the reaction CHCHCHCHCCH2C* + O* → CHCCHCHCCH2C* + OH* on Ir(100) / rev-vdW-DF2 (remark: this method missed its lab check) / activation barrier with respect to the separately adsorbed reactants: 1.39 eV